r²SCAN+rVV10 gives a surface Cl atom (bonded to C of the adsorbate; 0.7 Å below the adsorbate-free surface's top heavy atom) beside reacted 3-hexyne (turned into C6H10Cl (with Cl from the slab, on Si)) on chlorine-passivated Si(100)-2×1 surface with a single Cl on every dimer atom (coverage 0.85 per nm²) (remark: other products may be lower) a surface–adsorbate Cl–C bond length of 1.76 Å.